When n-type carriers in trigonal CdO₆Sb₂ [No. 162] is calculated with r²SCAN + SOC, the thermopower S with 1e+18 carriers/cm³ at 900 K is -468 μV K⁻¹, the thermopower S with 1e+19 carriers/cm³ at 900 K is -274 μV K⁻¹ and the thermopower S with 1e+20 carriers/cm³ at 900 K is -108 μV K⁻¹.
When holes in monoclinic lanthanum(III) phosphate is calculated with r²SCAN + SOC, the thermopower S with 1e+18 carriers/cm³ at 300 K is 657 μV K⁻¹, the thermopower S with 1e+19 carriers/cm³ at 300 K is 460 μV K⁻¹, the thermopower S with 1e+20 carriers/cm³ at 300 K is 269 μV K⁻¹ and the thermopower S with 1e+21 carriers/cm³ at 300 K is 119 μV K⁻¹.
We ran r²SCAN+U on monoclinic HfO₄V [No. 13] (T = 600 K) and found that its cubic-to-harmonic force ratio in percent at classical thermal displacements is 18, its percentage contribution of four-phonon processes to the scattering of heat-carrying phonons is 8 and its coherence contribution to lattice thermal conductivity in percent is 16.
When MgFeF6 [P-1] is calculated with r²SCAN+U, the vibrational free energy at 50 K is 56 meV/atom, the vibrational free energy at 100 K is 55 meV/atom, the vibrational free energy at 200 K is 44 meV/atom, the vibrational free energy at 298 K is 25 meV/atom, the vibrational free energy at 600 K is -71 meV/atom and the vibrational free energy at 1000 K is -255 meV/atom.
When orthorhombic AuBa₂Se [No. 59] (T = 300 K) is calculated with r²SCAN+rVV10 (remark: metallic, and in good metals electrons carry most of the heat; the lattice part leaves out scattering by electrons, so may be too high), the lattice heat conductivity is 2.5 W/m·K, the isotopically pure κph is 2.5 W/m·K, the polycrystalline lattice thermal conductivity (100 nm grain size) is 2.0 W/m·K, the lattice thermal diffusivity αL is 2.2 mm²/s, the volumetric heat capacity at constant volume is 1.13 MJ/(m³ K) and the heat-capacity-weighted relative anharmonic linewidth (% of phonon frequency) is 1.6.
We ran HSE06 on n-type carriers in gamma-tristrontium tungstate and found that its thermopower S with 1e+18 carriers/cm³ at 900 K is -719 μV K⁻¹, its thermopower S with 1e+19 carriers/cm³ at 900 K is -521 μV K⁻¹, its thermopower S with 1e+20 carriers/cm³ at 900 K is -323 μV K⁻¹ and its thermopower S with 1e+21 carriers/cm³ at 900 K is -123 μV K⁻¹.
We ran r²SCAN on tetragonal elemental tantalum [No. 113] and found that its avg. on-site spring constant k of Ta is 196 N/m.
We ran r²SCAN on orthorhombic OSc₄ [No. 64] and found that its single-axis rms displacement u_rms (Sc, 298 K) is 0.085 Å and its single-axis rms displacement u_rms (O, 298 K) is 0.086 Å.
We ran HSE06 + SOC on electrons in WO3 [Pbcn] and found that its thermopower S with 1e+18 carriers/cm³ at 300 K is -493 μV K⁻¹, its thermopower S with 1e+19 carriers/cm³ at 300 K is -302 μV K⁻¹, its thermopower S with 1e+20 carriers/cm³ at 300 K is -143 μV K⁻¹ and its thermopower S with 1e+21 carriers/cm³ at 300 K is -25 μV K⁻¹.
We ran r²SCAN on BiBO3 [P21/c] (at 600 K) and found that its phonon frequency below which 50% of the heat is carried for a grain size of 100 nm is 50 1/cm and its phonon frequency below which 90% of the heat is carried for a grain size of 100 nm is 332 1/cm.
When rhombohedral CNTi₂ [No. 166] is calculated with r²SCAN, the a-axis resistivity at 300 K is 13 uOhm cm and the ρ (I ∥ c) at 300 K is 14 uOhm cm.
We ran r²SCAN + SOC on monoclinic Ni₂Pd₂Sb₄Zr₃ [No. 6] (remark: The undoped crystal's own electrons and holes change the coefficient by 10 μV/K or more up to 10²¹ per cm³ at 300 K, up to 10²¹ at 600 K and up to 10²¹ at 900 K, and the second set's often at heavier doping and lower temperature too. Those values, of which some even have their sign reversed, hang on the overlap, and on giving electrons and holes the same relaxation time. HSE06 gives these bands no gap) and found that its intrinsic Seebeck coefficient at 300 K is -23 μV K⁻¹, its intrinsic Seebeck coefficient at 600 K is -30 μV K⁻¹ and its intrinsic Seebeck coefficient at 900 K is -34 μV K⁻¹.
We ran r²SCAN+U on LiFeAs2O7 [C2] and found that its energy above the hull (EAH) is 0.0 meV/atom and its theoretical density is 4.19 g/cm3.
When electrons in Au2Bi [Fd-3m] is calculated with r²SCAN + SOC (remark: The undoped crystal's own electrons and holes change the coefficient by 10 μV/K or more up to 10²¹ per cm³ at 300 K, up to 10²¹ at 600 K and up to 10²¹ at 900 K, and the second set's often at heavier doping and lower temperature too. Those values hang on the overlap, and on giving electrons and holes the same relaxation time. r2SCAN can close a real gap), the thermopower S with 1e+18 carriers/cm³ at 300 K is 0 μV K⁻¹, the thermopower S with 1e+19 carriers/cm³ at 300 K is 0 μV K⁻¹, the thermopower S with 1e+20 carriers/cm³ at 300 K is 0 μV K⁻¹ and the thermopower S with 1e+21 carriers/cm³ at 300 K is -1 μV K⁻¹.
When tetragonal Ga₂SSi [No. 122] is calculated with r²SCAN + SOC, the conductivity-to-relaxation-time ratio (undoped, a direction, 900 K) is 0.00073 ×10¹⁸ per Ω m s and the intrinsic c-axis conductivity normalised by the relaxation time τ at 900 K is 0.00087 ×10¹⁸ per Ω m s.
We ran r²SCAN on Sr2ZnS3 [Pnma] and found that its single-axis rms displacement u_rms (Sr, 0 K) is 0.044 Å, its single-axis rms displacement u_rms (Zn, 0 K) is 0.046 Å and its single-axis rms displacement u_rms (S, 0 K) is 0.053 Å.
When tetragonal GeRh₂V [No. 139] is calculated with GGA-PBEsol, the a-axis resistivity at 300 K is 79 uOhm cm and the ρ (I ∥ c) at 300 K is 26 uOhm cm.
We ran PBEsol + SOC on La2IrPt3Al4 [P-4m2] and found that its superconducting pairing gap is 0.18 meV, its spread in the pairing gap Δ is 30 %, its London length λL is 70 nm, its superconducting coherence length is 290 nm, its electronic specific heat coefficient γ including electron-phonon enhancement is 22 mJ/(K² mol of formula units) and its DOS at EF summed over both spin channels is 0.60 per eV per atom.
When holes in triclinic B₄O₁₂Sc₃Y [No. 2] is calculated with r²SCAN + SOC, the thermopower S with 1e+18 carriers/cm³ at 300 K is 718 μV K⁻¹, the thermopower S with 1e+19 carriers/cm³ at 300 K is 521 μV K⁻¹, the thermopower S with 1e+20 carriers/cm³ at 300 K is 328 μV K⁻¹ and the thermopower S with 1e+21 carriers/cm³ at 300 K is 156 μV K⁻¹.
We ran r²SCAN + SOC on ScIrSi [Pnma] (remark: The undoped crystal's own electrons and holes change the coefficient by 10 μV/K or more up to 10²¹ per cm³ at 300 K, up to 10²¹ at 600 K and up to 10²¹ at 900 K, and the second set's often at heavier doping and lower temperature too. Those values, of which some even have their sign reversed, hang on the overlap, and on giving electrons and holes the same relaxation time. HSE06 gives these bands no gap) and found that its intrinsic c-axis conductivity normalised by the relaxation time τ at 300 K is 81 ×10¹⁸ per Ω m s, its intrinsic c-axis conductivity normalised by the relaxation time τ at 600 K is 81 ×10¹⁸ per Ω m s and its intrinsic c-axis conductivity normalised by the relaxation time τ at 900 K is 82 ×10¹⁸ per Ω m s.
We ran HSE06 + SOC on n-type carriers in β-strontium disilicide [No. 141] and found that its thermopower S with 1e+18 carriers/cm³ at 900 K is -3 μV K⁻¹, its thermopower S with 1e+19 carriers/cm³ at 900 K is -3 μV K⁻¹, its thermopower S with 1e+20 carriers/cm³ at 900 K is -4 μV K⁻¹ and its thermopower S with 1e+21 carriers/cm³ at 900 K is -4 μV K⁻¹.
When RuIn3 [P42/mnm] is calculated with r²SCAN, the heat of formation is -0.24 eV/atom.
When orthorhombic CuS₂Y [No. 19] is calculated with r²SCAN, the refractive index for polarisation parallel to the a-axis is 2.666, the refractive index for light polarized along the b axis is 2.867 and the refractive index for light polarized along the c axis is 2.840.
We ran r²SCAN on NaNbO2 [P63/mmc] (at 600 K) and found that its single-grain lattice thermal conductivity κl (a axis, 100 nm grain) is 14 W/m·K, its b-axis κph within one 100 nm crystallite is 14 W/m·K and its c-axis lattice thermal conductivity of a single 100 nm grain is 2.8 W/m·K.
We ran r²SCAN on monoclinic GeO₆Ta₂ [No. 9] and found that its clamped-ion dielectric permittivity ε(∞) is 5.27, its ε_ion is 27.1, its refractive index n is 2.29, its refractive index anisotropy (Δn) is 0.130, its reflectivity below the band gap is 0.154 and its αe is 16.0 Å³ per formula unit.
When orthorhombic Al₅N₃O₃ [No. 25] is calculated with r²SCAN (remark: signs depend on the cell's orientation), the piezoelectric charge constant (d15) is 2.1 pC/N, the piezoelectric charge constant (d24) is -10.8 pC/N, the piezoelectric charge constant (d31) is 1.7 pC/N, the piezoelectric charge constant (d32) is -2.0 pC/N and the piezoelectric charge constant (d33) is -0.7 pC/N.
We ran r²SCAN+U and HSE06 on Ba2YWO6 [C2/m] and found that its max. polar LO freq. is 748 1/cm.
We ran r²SCAN on monoclinic BaO₈P₂Si [No. 12] and found that its vibrational free energy at 50 K is 98 meV/atom, its vibrational free energy at 100 K is 97 meV/atom, its vibrational free energy at 200 K is 90 meV/atom, its vibrational free energy at 298 K is 77 meV/atom, its vibrational free energy at 600 K is 9 meV/atom and its vibrational free energy at 1000 K is -131 meV/atom.
We ran r²SCAN on monoclinic indium orthotantalate [No. 12] and found that its Fröhlich α (electrons) is 2.18, its polaronic binding energy of a conduction electron is 162 meV, its polaronic electron mass is 1.1 m₀, its Fröhlich electron-phonon coupling parameter for holes is 5.59 and its effective longitudinal optical phonon frequency is 72 meV.
We ran r²SCAN+rVV10 on monoclinic P₅Sb [No. 8] and found that its maximum phonon frequency is 460 1/cm, its phonon band centre is 250 1/cm, its Debye temperature from the mean lattice vibrational frequency is 479 K, its maximum phonon gap width Δω_max is 16 1/cm, its E_ZPE is 46.5 meV/atom and its specific heat cv at 298 K is 0.468 J/(g K).
We ran r²SCAN+U on Fe3B7O13Cl [R3c] (at 600 K) and found that its median phonon mean free path for heat conduction is 46 nm, its κ-weighted median phonon speed is 4.3 km/s and its median phonon scattering time for heat-carrying modes is 8.0 ps.
When rhombohedral GaGeS [No. 166] (T = 600 K) is calculated with r²SCAN+rVV10, the lattice heat conductivity is 7.0 W/m·K, the isotopically pure κph is 7.1 W/m·K, the polycrystalline lattice thermal conductivity (100 nm grain size) is 4.8 W/m·K, the lattice thermal diffusivity αL is 3.8 mm²/s, the volumetric heat capacity at constant volume is 1.83 MJ/(m³ K) and the heat-capacity-weighted relative anharmonic linewidth (% of phonon frequency) is 1.6.